SnFeAg2SeS3 in Pmn21
functional: PET-OMat-S (machine-learned potential)
remark: not the ground state
arithmetic mean of the Voigt and Reuss shear moduli: 15.12 GPa
isotropic Young's modulus in the Voigt–Reuss–Hill (VRH) scheme: 41.37 GPa
largest normal-mode wavenumber at the simulation cell's Brillouin-zone center: 301.9 cm^-1
energy of mixing ΔE_mix (reference states: Ag2FeSnSe4 and Ag2FeSnS4, both in space group Pmn21): 4.618 meV per atom
Hill-averaged Poisson ratio: 0.368
longitudinal sound velocity vl (polycrystalline): 3.848 km/s

NiPd7B4 in Cm
functional: MACE-MPA-0 (machine-learned potential)
arithmetic mean of the Voigt and Reuss shear moduli: 48.90 GPa
isotropic Young's modulus in the Voigt–Reuss–Hill (VRH) scheme: 134.2 GPa
largest normal-mode wavenumber at the simulation cell's Brillouin-zone center: 594.4 cm^-1
Hill-averaged Poisson ratio: 0.372
longitudinal sound velocity vl (polycrystalline): 5.106 km/s
vt (polycrystal): 2.305 km/s

Mg4Sc5Rh in P4/mmm
functional: PET-OMAD-S (machine-learned potential)
arithmetic mean of the Voigt and Reuss shear moduli: 25.89 GPa
isotropic Young's modulus in the Voigt–Reuss–Hill (VRH) scheme: 67.09 GPa
elastic modulus C11: 86.45 GPa
elastic modulus C12: 43.22 GPa
elastic modulus C13: 48.65 GPa
elastic modulus C33: 54.59 GPa

TiCsTe2 in C2/c
functional: PBEsol
arithmetic mean of the Voigt and Reuss shear moduli: 6.13 GPa
isotropic Young's modulus in the Voigt–Reuss–Hill (VRH) scheme: 15.88 GPa
largest single-site spin moment (m_max): 0.878 μ_B
Hill-averaged Poisson ratio: 0.295
longitudinal sound velocity vl (polycrystalline): 2.152 km/s
vt (polycrystal): 1.160 km/s

Ga2InAlO6 in P31
functional: MACE-MPA-0 (machine-learned potential)
arithmetic mean of the Voigt and Reuss shear moduli: 26.45 GPa
isotropic Young's modulus in the Voigt–Reuss–Hill (VRH) scheme: 69.13 GPa
largest normal-mode wavenumber at the simulation cell's Brillouin-zone center: 729.1 cm^-1
energy of mixing ΔE_mix (reference states: InGaO3 and AlGaO3, both in space group P61): 23.58 meV per atom
Hill-averaged Poisson ratio: 0.307
longitudinal sound velocity vl (polycrystalline): 4.750 km/s

SiCO4 in P1
functional: SevenNet-0 (machine-learned potential)
arithmetic mean of the Voigt and Reuss shear moduli: 36.23 GPa
isotropic Young's modulus in the Voigt–Reuss–Hill (VRH) scheme: 90.28 GPa
largest normal-mode wavenumber at the simulation cell's Brillouin-zone center: 1172 cm^-1
energy of mixing ΔE_mix (reference states: SiO2 and CO2, both in space group P1): 20.71 meV per atom
Hill-averaged Poisson ratio: 0.246
longitudinal sound velocity vl (polycrystalline): 6.775 km/s

PbSnIn2Au8Sb4 in Cmmm
functional: PET-OMat-S (machine-learned potential)
arithmetic mean of the Voigt and Reuss shear moduli: 8.16 GPa
isotropic Young's modulus in the Voigt–Reuss–Hill (VRH) scheme: 23.49 GPa
largest normal-mode wavenumber at the simulation cell's Brillouin-zone center: 129.6 cm^-1
energy of mixing ΔE_mix (reference states: Au4InSnSb2 and Au4InPbSb2, both in space group I4/mmm): -3.322 meV per atom
Hill-averaged Poisson ratio: 0.440
longitudinal sound velocity vl (polycrystalline): 2.600 km/s

Al3Ga2InScN7 in Cm
functional: MACE-MPA-0 (machine-learned potential)
arithmetic mean of the Voigt and Reuss shear moduli: 76.91 GPa
isotropic Young's modulus in the Voigt–Reuss–Hill (VRH) scheme: 198.7 GPa
largest normal-mode wavenumber at the simulation cell's Brillouin-zone center: 745.0 cm^-1
energy of mixing ΔE_mix (reference states: ScGa3Al3N7 and ScIn3Al3N7, both in space group Cm): 0.577 meV per atom
Hill-averaged Poisson ratio: 0.292
longitudinal sound velocity vl (polycrystalline): 7.475 km/s